| Crystal | Symmetry | Case | Functional | Remark | Energy relative to the P4/nmm order [meV/atom] |
|---|---|---|---|---|---|
| SnGeO2 | I4mm | - | MACE-MPA-0 (machine-learned potential) | doubtful: it includes the strain energy of another functional's geometry | -3.482 |
| L10 AuPd | - | - | EAM (force field) | - | -20.69 |
| Ca2TeSe | P4mm | ordered P4mm structure with 50% unlike-atom pairs | hybrid DFT (HSE06) | doubtful: it includes the strain energy of another functional's geometry | 9.226 |
| Ag2IBr | Imma | - | DFT (PBE) | - | -0.807 |